First-principles data

When an O atom (bonded to 1 In, 1 Ga and 1 Zn; 2.93 Å from the defect) at an O vacancy with one H 4.3 Å away (charge +1; as H on metal; the missing O was bonded to 3 Ga and 1 Zn; the metals nearest to the vacant site are Ga at 2.1 Å, Zn at 2.2 Å, Ga at 2.4 Å, Ga at 2.5 Å and Ga at 3.1 Å) in low-density amorphous InGaZnO₄ (5.53 g/cm³) is calculated with LAK on r2SCAN geometries (remark: such values missed their lab check; a learned potential made the glass; the structure isn't a minimum in HSE06), the quadrupole coupling C_Q of ¹⁷O is 5.20 MHz.

When amorphous Mo36Si54N10 (melt-quenched) is calculated with PBEsol (remark: a learned potential made the glass), the shortest distance from N to the nearest N is 2.43 Å, the shortest distance from N to the nearest Mo is 1.92 Å, the shortest distance from N to the nearest Si is 1.70 Å, the shortest distance from Mo to the nearest Mo is 2.48 Å, the shortest distance from Mo to the nearest Si is 2.33 Å and the shortest distance from Si to the nearest Si is 2.31 Å.

When the band of the C-C stretch of CH3 bonded to C (the lower in wavenumber of 2 such; 2 modes per cell) at the reacting site after the step O-SiMe3* + [AlMe2(OiPr)]2 → O-Al2Me3(OiPr)2* + SiMe4 (earlier: SiMe3(NMe2) binds at O-H and loses NMe2 as HNMe2) on α-cristobalite SiO₂(101) with a single-silanol density of 4.9 nm⁻² (1.6 nm² cell) is calculated with PBEsol (remark: the product may have lower forms), the mean length of the stretching bonds is 1.514 Å.

When an aluminum interstitial in RhSi (space group No. 62) is calculated with PBEsol on r2SCAN geometries (remark: not checked against measurements; it pushes an atom of Si off its site), the solution energy (against bulk Al) is 2.12 eV.

When the W/o-ZrO₂/W stack in short circuit ((001)-oriented Pca2_1 film, (110)-oriented metal) (8 cation planes thick, bcc W strained to fit the film, abrupt single-domain model, polarization counted from cubic fluorite, with 1/2 O added and 1/2 H added for each outermost cation at its top interface, at the bottom electrode) is calculated with TASK on r2SCAN+rVV10 geometries (remark: the same calculation in r2SCAN+rVV10 missed its lab check; includes any change in the interface's bonding), the change in the electron barrier on polarization switching (pointing away from the electrode minus toward it) is -0.39 eV.

When H_i defect in amorphous In-Ga-Mg oxide, cation ratio In:Ga:Mg = 1:1:1 (mean over samples) is calculated with HISS + transition-state theory with r2SCAN prefactors (remark: a learned potential made the glass; the activation energy is too high, to judge by measurements on In-Ga-Zn oxides), the log10 of the defect's diffusivity in cm²/s (charge +1, at 100 °C) is -21.0, the log10 of the defect's diffusivity in cm²/s (charge +1, at 200 °C) is -16.7, the log10 of the defect's diffusivity in cm²/s (charge +1, at 300 °C) is -13.9 and the log10 of the defect's diffusivity in cm²/s (charge +1, at 400 °C) is -12.0.

When an O vacancy near the interface of Al-doped HfO₂/SiO₂ on Si(001) (0.2 Å into the amorphous HfO2 from interface 3, the second interface of SiO2 with HfO2, total charge +1, reaction: H in the O vacancy → the vacancy + H on a nearby anion) is calculated with HSE06 + transition-state theory with a kT/h prefactor (remark: one path at one site in one model; an end point may not be fully relaxed; more than one step, with one saddle converged; not checked against measurements), the log10 of the zero-point-corrected forward rate per second (at 125 °C) is -12.5 and the log10 of the zero-point-corrected forward rate per second (at 400 °C) is -1.9.

We ran r2SCAN on r2SCAN+rVV10 geometries on a surface In atom (bonded to 3 P, and to 2 F of the adsorbate; 2.4 Å below the adsorbate-free surface's top heavy atom) beside reacted ClF3 (split into Cl (on In and P), 2 × F (on In) and F (on P)) on bare InP(110) (coverage 0.68 per nm²) (remark: other products may be lower) and found that its Bader charge of In (ground state) is 1.32 e and its Bader charge of In (with the core hole, counting its charge) is 1.54 e.

We ran rev-vdW-DF2 on Al(iPr-amd)I2 on the Al-terminated Ni₂Al₃(101̄1) surface (iPr-amd: N,N'-diisopropylacetamidinate) (remark: some starts fell apart, so it may be short-lived) and found that its zero-point energy change on adsorption is -0.05 eV, its work function change on adsorption (one adsorbate per 1.93 nm²) is -0.26 eV and its highest harmonic wavenumber of the adsorbate is 3034 cm-1.

We ran r2SCAN+rVV10 on a gain peak (mostly the symmetric C-H stretch of CH3 bonded to N; the higher in wavenumber of 2 such) in the infrared difference spectrum (after less before, reacting groups only, field normal to the surface, 20 cm-1 line width) of the step Hf(NMe2)4 → Hf(NMe2)3* + NMe2* on O/Ru(0001) at θ = 1/4 ML, hcp hollow sites, (2×2) (1.0 nm² cell) (remark: not checked against measurements; the product may have lower forms) and found that its infrared intensity gained (per cell, as that of one line of the same height) is 34 km/mol.

When the reaction O(g) → O(surface) on Ge(111) surface with each top-layer Ge bonded to one Cl, after 21.7 O/nm² are adsorbed (1.25 nm² cell) is calculated with HSE06//r2SCAN+rVV10 (remark: r2SCAN+rVV10 missed its lab check on metals; a rebuilt layer, which a real surface needn't reach), the mean reaction energy (from zero up to this coverage) is -5.09 eV.

We ran PBEsol on HSE06 geometries on an aluminum–manganese defect pair (Al(Ga)–Mn(Ga)) in GaN (charge -1, spin 5/2, about C1 symmetry, nucleus: Ga with 4 N at 1.90 to 1.96 Å, 3.18 Å from the atom with the most spin) and found that its quadrupole coupling eQVzz/h of ⁶⁹Ga is -12.1 MHz and its net spin on the atom (in its Voronoi cell) is 0.015 electrons.